Calculated properties

Y4Sb3S (Pmm2) by HSE06 → calculated band gap 0.00 eV